Li<sub>2</sub>Sb<sub>2</sub>Se<sub>3</sub>S (Pm) was studied in r2SCAN (remark: doubtful: the cell and its end members may not have kept one structure), where its formation energy referenced to the P21/m phases of LiSbS<sub>2</sub> and LiSbSe<sub>2</sub> equals 9.807 meV per atom.